DFT results

Q: What does r2SCAN+D3(BJ) give for orthorhombic tantalum tungsten molybdenum selenide TaWMo<sub>2</sub>Se<sub>8</sub> (Imm2)?
A: The length of lattice vector a is 3.341 angstrom, the lattice constant b is 25.85 angstrom and the c is 5.787 angstrom.

Task: estimate the r2SCAN+rVV10 result for Hf2ZrS3Se3 (R3).
Answer: length of lattice vector a 6.415 angstrom and c 18.13 angstrom